First-principles data

Within GGA-PBEsol, the v_B^{×} defect (site 2 of 4) in TaMnB4 (space group No. 160) (under +1% of biaxial strain in the (0001) plane, 24-atom cell) is found to have a density of states within about 0.4 eV of the Fermi level of 0.448 states/eV per atom, a spin polarisation near the Fermi level of 17.47 %, a net spin moment of the cell of 4.475 μB and a largest spin moment on one atom of 1.359 μB.

Zr2Ti3MoN6 (space group No. 8) was studied in PBEsol+SOC, where its density of states within about 0.4 eV of the Fermi level equals 0.413 states/eV per atom.